formula, symmetry, case, functional, remark, result
gallium mononitride, P6_3mc, "wurtzite structure, in shear on (11-20) along [0001], other stresses relaxed", RPBE, -, shear force per unit deformed area at 21% shear strain 17.3 GPa; shear force per unit deformed area at 24.5% shear strain 19.7 GPa; shear force per unit deformed area at 28% shear strain 21.8 GPa; shear force per unit deformed area at 31.5% shear strain 23.6 GPa
amorphous Si3N4 with 4.3 NH2 and 4.3 NH per nm², -, "tris(acetylacetonato)ruthenium adsorbed, 2.33 nm² cell", transition-state theory on optB88-vdW//r²SCAN+rVV10, not checked against measurements; one patch of a glass that a learned potential made; the slab has a lower form, Arrhenius desorption activation energy of the intact molecule at 250 °C 1.25 eV; log10 k_des (k_des in s⁻¹) for desorption of the intact molecule at 150 °C 5.4; log10 k_des (k_des in s⁻¹) for desorption of the intact molecule at 250 °C 8.3; log10 k_des (k_des in s⁻¹) for desorption of the intact molecule at 350 °C 10.2; log10 k_des (k_des in s⁻¹) for desorption of the intact molecule at 450 °C 11.6
4H-carborundum, -, "N_C center, in its lowest form at each charge", r2SCAN, not checked against measurements, "relaxation volume ΔV_rel of the +1 charge state, Fermi energy at the valence band edge -2.7 Å^3; defect relaxation volume in charge state +1 at EF = E_CBM -2.3 Å^3; sensitivity of the defect formation energy to biaxial tensile strain in the (001) plane, charge state +1, electron chemical potential at the VBM 31 meV/%; dE^f/dε under [100] uniaxial tension, charge state +1, EF = EV 12 meV/%"
gaseous Ni(O)H, -, name: hydridooxonickel, ωB97M-V//ωB97X-D3(BJ), a ground state's spin is unsure, Ni 3d contribution to the orbital from which the electron is removed in vertical ionisation 91 %; Ni 4s contribution to the orbital from which the electron is removed in vertical ionisation 4 %; O 2p contribution to the orbital from which the electron is removed in vertical ionisation 4 %; RMS radius of the orbital vacated by vertical ionization 0.8 Å
a 5-layer stack of WSe2 in AbA BcB CaC AbA BcB stacking, -, "sites lettered from the bottom, anions in capitals", HSE06 on r²SCAN+rVV10 geometries, not checked against measurements, "vacuum-aligned VBM at Γ (upper-side vacuum) -5.315 eV; layer-resolved VBM weight (layer 1, numbered bottom to top) 1 %; layer-resolved VBM weight (layer 2, numbered bottom to top) 10 %; layer-resolved VBM weight (layer 3, numbered bottom to top) 31 %; layer-resolved VBM weight (layer 4, numbered bottom to top) 43 %; layer-resolved VBM weight (layer 5, numbered bottom to top) 15 %"
clean (111) surface of copper in comparison with amorphous SiO2 bearing 4.1 OH per square nanometer, -, "initial uptake of Hf(NO3)4 after the inhibitor (dimethylamino)trimethylsilane (100 Pa; a layer with a one-molecule gap in each cell wherever it stays), precursor at 10 Pa", transition-state theory on r²SCAN+rVV10 (no better than guessing on published processes), "this method missed its lab check on sticking probabilities; first steps on ideal surfaces, not a film's selectivity; one patch of a glass that a learned potential made; the slab has a lower form; this approach missed its lab check on selectivity; uptake on Cu(111) may be too high; uptake on SiO2 may be too high", log10 of the ratio of the uptake rate on Cu(111) to that on SiO2 at 150 °C 3.3; log10 of the ratio of the uptake rate on Cu(111) to that on SiO2 at 250 °C 2.9
gas-phase reaction SF3 → SF2 + F, -, -, ωB97M-V//PBE0-D3(BJ), not checked against measurements, BDE at 298 K 239.5 kJ mol⁻¹; G(products) − G(reactants) at 298 K and 1 bar 204 kJ mol⁻¹; G(products) − G(reactants) at 500 K and 1 bar 179 kJ mol⁻¹; G(products) − G(reactants) at 700 K and 1 bar 155 kJ mol⁻¹
Zr2NiP, P2_1/m, "r2SCAN structure, axes b < a < c", r²SCAN + Boltzmann transport with a constant relaxation time, this method missed its lab check on Hall coefficients for a constant mean free path; so anisotropic that a polycrystal's value can lie far from the mean, directional mean of the ordinary Hall coefficient for ωcτ ≪ 1 at 295 K (RH < 0 for electrons) 1.59 ×10⁻¹⁰ m³/C
the gas-phase abstraction Ir(MeCp)(cod) + H → Ir(cyclo[CH2CH2CHCHCH2CHCHCH])(MeCp) + H2, -, "cod: 1,5-cyclooctadiene", ωB97X-D3(BJ), -, reaction entropy change ΔS at 298 K and a pressure of 1 bar 27.8 J/(mol K); ΔZPE of reaction -12.0 kJ mol⁻¹
amorphous indium-gallium oxide (1:2 In:Ga), -, "Ga atom (neighbours O at 1.79, 1.84 and 1.91 Å; nearest metal Ga at 2.85 Å; 1.88 Å from the defect) with the most spin in its sphere at an O vacancy (charge +1; the missing O was bonded to 2 Ga; nearest metals Ga at 1.7 Å, Ga at 1.9 Å, Ga at 2.6 Å, In at 3.3 Å and In at 3.6 Å)", HSE06 on r²SCAN geometries, not checked against measurements; a learned potential made the glass; this method's Ga and In couplings were 30 to 70% too small in two measured radicals; the isotropic part lacks core polarization; this form is never the stable one in HSE06, ⁶⁹Ga Fermi-contact hyperfine constant 1169 MHz; smallest-magnitude principal value of the ⁶⁹Ga hyperfine tensor 1104 MHz; principal ⁶⁹Ga HFCC (middle in magnitude) 1106 MHz; ⁶⁹Ga hyperfine coupling Azz (largest-magnitude principal value) 1298 MHz
ionizing electron–La(NH2)2 collision producing La(NH2) + NH2⁺ + 2e in the gas phase, -, -, PBE0-D3(BJ)//ωB97X-D3(BJ), not checked against measurements, 0 K thermochemical threshold energy 14.92 eV
amorphous indium-zinc oxide (1:1 In:Zn), -, "O atom (bonded to 1 In and 3 Zn at 1.93 to 2.13 Å), defect-free, quenched sample 2", r2SCAN, such values missed their lab check; a learned potential made the glass, nuclear quadrupole coupling constant C_Q of ¹⁷O -1.10 MHz; asymmetry parameter η of the electric field gradient tensor 0.33
"amorphous HfO2 after Cl-for-OH substitution at 1.7 nm⁻², from an initial OH coverage of 6.7 nm⁻²", -, "reaction OH(surface) + HCl(g) → Cl(surface) + H2O(g), 1.20 nm² cell", r²SCAN+rVV10, "not checked against measurements; a rebuilt layer, which a real surface needn't reach; one patch of a glass that a learned potential made", average reaction energy from zero to this coverage -0.54 eV; mean ΔE_rxn from 0.8 nm⁻² up to this coverage -0.39 eV
"Si(100)-(2×1), with one Cl on each dimer atom", -, "etch step (*Si)SiCl3 → *SiCl + SiCl2(g) (SiCl2 leaving; once the site has reacted with 2 HCl), 1.18 nm² cell", RPBE//r²SCAN+rVV10, r2SCAN+rVV10 missed its lab check on barriers; includes the strain of a crowded layer, activation energy barrier 1.41 eV; reverse activation barrier relative to the adsorbed products 1.32 eV
the aqueous cleavage of the B-N bond of B(OH)2-NHSiH3 (a cluster model of SiBN) by HF with H3O⁺, -, "3 further explicit waters, etchant at 1 mol/L, its parts already together, associative path", ωB97M-V/SMD//B3LYP-D4, this method missed its lab check, "Gibbs free energy of the reactant complex relative to the separated reactants at 25 °C 27.4 kJ mol⁻¹; ΔG_TS1 referenced to the separate reactants (B–F bond making and H transfer, T = 25 °C) 33.6 kJ mol⁻¹; G(adduct intermediate) − G(separated reactants) at 25 °C -16.7 kJ mol⁻¹; relative free energy of TS2 at 25 °C (B-N cleavage, separated reactants taken as zero) 8.3 kJ mol⁻¹; ΔG(separated reactants → product complex) at 25 °C -36.1 kJ mol⁻¹"
gas-phase reaction Ga(OEt)3 → Ga(OH)(OEt)2 + C2H4, -, -, transition-state theory on CCSD(T)//PBE0-D3(BJ), not checked against measurements, log10 k∞ (s⁻¹) at 200 °C -14.9; log10 k∞ (s⁻¹) at 300 °C -9.8; log10 k∞ (s⁻¹) at 400 °C -6.2
Ge(OEt)4 adsorbed on α-cristobalite SiO2(101) with 4.9 single silanols per nm², -, "coverage 0.61 per nm², intact", RPBE-D3//r²SCAN+rVV10, the same calculation in r2SCAN+rVV10 missed its lab check, adsorption energy (negative if bound) -1.14 eV
amorphous indium gallium zinc oxide with an atomic ratio of In:Ga:Zn = 1:1:2, -, "O atom (bonded to 1 Ga and 2 Zn; 2.78 Å from the defect) at an O vacancy holding two H (charge +2; as one H on metal and a hydroxyl; the missing O was bonded to 2 In and 2 Zn; nearest metals Zn at 1.8 Å, In at 2.1 Å, In at 2.4 Å, Zn at 3.0 Å and Ga at 3.4 Å)", HSE06 on r²SCAN geometries, such values missed their lab check; a learned potential made the glass, nuclear quadrupole coupling constant C_Q of ¹⁷O 5.17 MHz
pristine Mo(110), -, "Mo(CO)6 adsorbed on a full inhibitor layer of trimethylamine (bound by NMe3 → C3H8N* + ½ H2; 3.3 per nm²), 1.54 nm² cell, gas at 10 Pa", transition-state theory on optB88-vdW//r²SCAN+rVV10, not checked against measurements; it binds more strongly between the inhibitors; with estimated vibrations, "lg θeq for molecular adsorption at 250 °C, with no reactions considered -6.9"
amorphous gallium-zinc oxide (1:5 Ga:Zn), -, "O atom (bonded to 4 Zn at 1.90 to 2.02 Å), defect-free, quenched sample 1", LAK on r²SCAN geometries, such values missed their lab check; a learned potential made the glass, nuclear quadrupole coupling constant C_Q of ¹⁷O 1.51 MHz
"H-containing amorphous SiBCN (8 at.% H, simulated as Si28B24N54C8H10)", -, "reaction Si-C + H2 → Si-H + H-C of one molecule with one Si-C bond, at one 1.96 Å bond picked as typical, with the attacked Si bonded to 3 N and 1 C, and the leaving C to 1 B and 3 Si at angles of 80°, 108° and 134° to the bond", PBE0-D3(BJ) on r²SCAN+rVV10 geometries, the glass is a bond-switching model; this glass's gap and easiest reactions may be those of defects, computed band gap Eg at Γ of the pristine host (no molecule present) 4.09 eV; computed Γ-point band gap of the supercell in the pre-reaction complex 4.11 eV; computed electronic gap of the cell at k = 0 in the transition state (TS) 4.38 eV; computed Γ-point band gap of the product supercell 3.90 eV
CsCl-type YAu, -, -, PBEsol + Boltzmann transport with electron-phonon scattering, the same calculation in r2SCAN missed its lab check, "intrinsic (phonon-limited) resistivity ρ at 295 K 28.2 μΩ cm; electron mean free path at 295 K, ρλ/ρph 4.16 nm"
wurtzite Ga0.75Sc0.25N with 16.7% Al on the cation sublattice, -, "stress-free, one quasi-random Ga28Sc12Al8N48 cell", PBEsol, not checked against measurements, "static relative permittivity εr normal to c at constant strain 10.67; κ33 (static, fixed strain) 13.12"
amorphous Al2O3 with 7.2×10¹⁴ OH/cm², -, "reaction O-H* + MoOF4 → O-MoOF3* + HF at a full inhibitor layer of acetic acid (bound by AcOH + OH* → C2H3O2* + H2O; 5.4 per nm²), 1.11 nm² cell, gas at 10 Pa", transition-state theory on r²SCAN+rVV10, not checked against measurements; an unconfirmed saddle; one patch of a glass that a learned potential made; other bonds change too; the reference layer relaxed to a lower form; the slab has a lower form; with estimated vibrations, base-10 logarithm of the Arrhenius A factor for reaction from the adsorbed precursor state in s⁻¹ at 400 °C 13.2
t-Hf0.5Zr0.5O2:Ga (P42/nmc) with 6.25% Ga on the cation sublattice and 1.56% charge-compensating V_O on the O sublattice, -, "clamped to the polar phase's (001) plane at +1% biaxial strain, in its own lowest orientation, one quasi-random Hf15Zr15Ga2O63 cell", r²SCAN+rVV10, "the tetragonal cell is distorted, and is tetragonal only on average; the atoms moved further after the cell was relaxed, which leaves some stress", Born effective charge Z* of Ga (average) 3.38 e; Born effective charge Z* of Hf (average) 5.15 e; Born effective charge Z* of Zr (average) 5.30 e; Born effective charge Z* of O (average) -2.60 e
[Fe(NH3)(H2O)5]²⁺(aq), -, "octahedral, quintet", ωB97M-V/SMD//B3LYP-D4 with no outer waters, -, ε_HOMO -8.852 eV; orbital energy of the possibly diffuse LUMO 0.347 eV; solvation energy from a continuum solvent model -866.8 kJ mol⁻¹; dipole moment μ about the centre of mass 2.15 D
scandium trialuminide, Pm-3m, "superlattice intrinsic stacking fault on the (111) plane, with a shift of 1/3[-1-12], under 3% compressive strain along the plane's normal, counting the work against that constant stress", LDA on r²SCAN geometries, the same calculation in r2SCAN missed its lab check, planar fault energy 214 mJ/m²
amorphous Al2SiO5, -, "reaction Si-O + NH3 → Si-NH2 + H-O of one molecule with one Si-O bond, at one 1.61 Å bond picked for a low transition state, with the attacked Si bonded to 4 O, and the leaving O to 1 Si and 1 Al at an angle of 122° to the bond", r²SCAN+rVV10, "a learned potential made the glass; other bonds change too; rough, as the saddle's unstable mode wasn't resolved; the attacked bond doesn't fully break", ΔZPE‡ relative to the separated gas molecule and glass host 0.09 eV
single layer of SnS-type SnSe, -, "at +2% strain along the zigzag axis with the other axis held, relaxed from a polar start", HSE06 on r²SCAN+rVV10 geometries, not checked against measurements, valence band maximum relative to the vacuum above (at 0.78 of the way from Γ to X) -4.881 eV; conduction band minimum relative to the vacuum above (at 0.80 of the way from Γ to X) -3.146 eV
unsupported 5-cation-layer slab model of the rutile (P42/mnm) TiO2 (100) surface, -, bare, one-shot HSE06 on r²SCAN+rVV10 orbitals and geometries, this method missed its lab check; the k-mesh can miss a band edge, ionisation energy from the bulk band edge (mean of both faces) 8.39 eV
adsorbed Co cluster of size n = 2 on Ru(0001), -, "lowest form found, unreacted with the surface", r²SCAN+rVV10, "this method missed its lab check; the reference is hcp Co, though this method puts fcc lower", energy per atom above the bulk-metal reference 0.77 eV
scission of surface-bound CCHCHCHCCHCHC into surface-bound CCHCHCHC and CHCHC on Rh(111), -, -, harmonic transition-state theory on rev-vdW-DF2, this method missed its lab check on barriers, "base-10 logarithm of the forward reaction rate constant in s⁻¹ at 200 °C 0.3; base-10 logarithm of the forward reaction rate constant in s⁻¹ at 300 °C 2.7; base-10 logarithm of the forward reaction rate constant in s⁻¹ at 400 °C 4.4; log10 of the reverse rate constant in s⁻¹ at 300 °C, per site at unit coverages 3.2"